Calculated properties

Crystal & Space group & Method & V$_{zz}$ at the Sn nucleus [×10²¹ V/m²] & EFG asymmetry parameter η at the Sn site & V$_{zz}$ at the P nucleus [×10²¹ V/m²] & EFG asymmetry parameter η at the P site \\
\hline
Sc$_2$SnP & Cmcm, #63 & r²SCAN & -15.2 & 0.98 & -3.77 & 0.01 \\